PBE+D3(BJ) gives HP3-silicon disulfide a total energy with respect to the Ibam structure of -5.45 meV per atom.
PBEsol+D3(BJ) gives BeCl2 (beryllium chloride) (P-3m1) a total energy with respect to the Ibam structure of 12.29 meV per atom.